- W at the symmetric Σ17 [001] tilt grain boundary with (530) boundary plane in bcc Mo, on a Mo site at a distance of 3.6 Å from the grain boundary plane, 1 solute atom per 0.87 nm² of boundary: DFT-r2SCAN (remark: this method missed its lab check) impurity segregation energy with respect to the substitutional position in bulk Mo (negative = attractive) 0.05 eV